PBEsol predicts that CoAl(11-20) surface [P-6m2] (8.1-Å-thick slab) has a computed band gap of 0.00 eV. Experiment gives bulk CoAl (Pm-3m) a band gap of 0 eV (metallic, no gap).
PBEsol gives Hf4CN3 [Pm-3m] a density of states within about 0.4 eV of the Fermi level of 0.260 states/eV per atom.
revPBE gives PdTiSi2(1 1 0) surface [Pmc2_1] (8.8-Å-thick slab) (remark: doubtful: it includes the strain energy of another functional's geometry) a surface energy of 0.93 J/m2.
PET-OMAD-S (machine-learned potential) gives GaAl4AsSb4 [Cm] a volume of 27.7 Å³/atom.
PBEsol predicts that a (10-10) film of PtMg2Si (roughly 7 angstroms thick, using the ordered phase's crystallographic axes) has a work function of 3.71 eV.
SevenNet-l3i5+D3(BJ) (machine-learned potential) predicts that a neutral gallium monovacancy in AlGaO3 [R-3] (relative to the pure elements, supercell of 40 atoms) has a formation energy of 8.94 eV.
r2SCAN gives LuGaO3 [C2/m] a volume of 12.9 Å³/atom.
HSE06 gives the (110) surface of SnS2 [Pa-3] (6.8 Å film) an electron affinity of 5.15 eV. Experimentally, SnS2 (P-3m1) has an electron affinity of 4.2 eV.
vdW-DF-cx predicts that YSc2AlN4 [P2/m] (remark: doubtful: the gap is so narrow that the bands may be inverted) has a mean electron effective mass of 0.19 m_e.
PBEsol predicts that a neutral phosphorus monovacancy in B2NP [P3m1] (36 atoms/cell) has a computed widest gap near the Fermi level of 0.473 eV and a computed gap between filled and empty levels of 0.473 eV.
LDA gives BAlN2(0 1 0) surface [Pmn2_1] (5.0-Å-thick slab) (remark: doubtful: it includes the strain energy of another functional's geometry) a surface energy of 6.08 J/m2.
PBEsol gives alpha-boron(0001) surface [R-3m] (4.2-Å-thick slab) a surface energy of 3.59 J/m2.
LAK gives the (110) surface of zinc-blende CdTe [F-43m] (9.4 Å film) (remark: doubtful: it includes the strain energy of another functional's geometry) a surface energy of 0.29 J/m2.
PBEsol gives Ga2AlPAs2 [P1] a hole mass (harmonic mean over directions) of 0.172 m_e and an energy of mixing from Ga3PAs2 and Al3PAs2 in the P3m1 structure of 3.402 meV/atom.
PBEsol predicts that SnGe3S6Se2 [P1] has a formation energy of -0.31 eV/atom.
SCAN predicts that gallium incorporated on the aluminum sublattice (site 2 of 3) in Al5Mo [P6_322] (substitution level 1/30) has a density of states within about 0.4 eV of the Fermi level of 0.198 states/eV per atom.